[transition-state theory on CCSD(T)//PBE0-D3(BJ)] gas-phase reaction SiMe3(OEt) + HF → SiMe2F(OEt) + CH4 (remark: not checked against measurements; the barrier from the reactants' complex may be much higher): base-10 logarithm of the per-molecule reaction rate in s⁻¹ at 200 °C and p(co-reactant) = 100 Pa = -13.3, base-10 logarithm of the per-molecule reaction rate in s⁻¹ at 300 °C and p(co-reactant) = 100 Pa = -10.6, base-10 logarithm of the per-molecule reaction rate in s⁻¹ at 400 °C and p(co-reactant) = 100 Pa = -8.6
[transition-state theory on ωB97M-V//PBE0-D3(BJ)] gas-phase reaction Ti(NEt2)4 + H2 → TiH(NEt2)3 + HNEt2 (remark: not checked against measurements): base-10 logarithm of the per-molecule reaction rate in s⁻¹ at 200 °C and p(co-reactant) = 100 Pa = -10.2, base-10 logarithm of the per-molecule reaction rate in s⁻¹ at 300 °C and p(co-reactant) = 100 Pa = -7.9, base-10 logarithm of the per-molecule reaction rate in s⁻¹ at 400 °C and p(co-reactant) = 100 Pa = -6.2
[transition-state theory on PBE0-D3(BJ)] the gas-phase reaction PCl3 + H2O → PCl2(OH) + HCl (remark: not checked against measurements; the barrier from the reactants' complex may be much higher): base-10 logarithm of the per-molecule reaction rate in s⁻¹ at 200 °C and p(co-reactant) = 100 Pa = -16.1, base-10 logarithm of the per-molecule reaction rate in s⁻¹ at 300 °C and p(co-reactant) = 100 Pa = -12.8, base-10 logarithm of the per-molecule reaction rate in s⁻¹ at 400 °C and p(co-reactant) = 100 Pa = -10.5
[transition-state theory on r²SCAN-D4//PBE0-D3(BJ)] gas-phase reaction Rh(acac)(chd) + H2 → RhH(chd) + Hacac, acac: acetylacetonato, chd: 1,3-cyclohexadiene (remark: not checked against measurements; the saddle lies below the separated products; oxidative addition wasn't searched): base-10 logarithm of the per-molecule reaction rate in s⁻¹ at 200 °C and p(co-reactant) = 100 Pa = -8.7, base-10 logarithm of the per-molecule reaction rate in s⁻¹ at 300 °C and p(co-reactant) = 100 Pa = -5.3, base-10 logarithm of the per-molecule reaction rate in s⁻¹ at 400 °C and p(co-reactant) = 100 Pa = -3.1
[transition-state theory on ωB97M-V//PBE0-D3(BJ)] gas-phase reaction Ta(NtBu)(NEt2)3 + H2 → Ta(NtBu)H(NEt2)2 + HNEt2 (remark: not checked against measurements): base-10 logarithm of the per-molecule reaction rate in s⁻¹ at 200 °C and p(co-reactant) = 100 Pa = -9.0, base-10 logarithm of the per-molecule reaction rate in s⁻¹ at 300 °C and p(co-reactant) = 100 Pa = -6.8, base-10 logarithm of the per-molecule reaction rate in s⁻¹ at 400 °C and p(co-reactant) = 100 Pa = -5.3
[transition-state theory on ωB97M(2)//PBE0-D3(BJ)] gas-phase reaction Te(OMe)2 + NH3 → Te(NH2)(OMe) + MeOH (remark: not checked against measurements; the barrier from the reactants' complex may be much higher): base-10 logarithm of the per-molecule reaction rate in s⁻¹ at 200 °C and p(co-reactant) = 100 Pa = -6.6, base-10 logarithm of the per-molecule reaction rate in s⁻¹ at 300 °C and p(co-reactant) = 100 Pa = -5.1, base-10 logarithm of the per-molecule reaction rate in s⁻¹ at 400 °C and p(co-reactant) = 100 Pa = -3.9
[transition-state theory on ωB97M-V//PBE0-D3(BJ)] gas-phase reaction InMe2(dmp) + NH3 → InMe2(NH2) + NMe2Pr, dmp: 3-dimethylaminopropyl (remark: not checked against measurements; the barrier from the reactants' complex may be much higher): base-10 logarithm of the per-molecule reaction rate in s⁻¹ at 200 °C and p(co-reactant) = 100 Pa = -10.4, base-10 logarithm of the per-molecule reaction rate in s⁻¹ at 300 °C and p(co-reactant) = 100 Pa = -8.2, base-10 logarithm of the per-molecule reaction rate in s⁻¹ at 400 °C and p(co-reactant) = 100 Pa = -6.6
[transition-state theory on r²SCAN-D4//PBE0-D3(BJ)] gas-phase reaction Co(acac)2 + HF → CoF(acac) + Hacac, acac: acetylacetonato (remark: not checked against measurements; the saddle lies below the separated products; the barrier from the reactants' complex may be much higher): base-10 logarithm of the per-molecule reaction rate in s⁻¹ at 200 °C and p(co-reactant) = 100 Pa = 2.0, base-10 logarithm of the per-molecule reaction rate in s⁻¹ at 300 °C and p(co-reactant) = 100 Pa = 3.2, base-10 logarithm of the per-molecule reaction rate in s⁻¹ at 400 °C and p(co-reactant) = 100 Pa = 3.2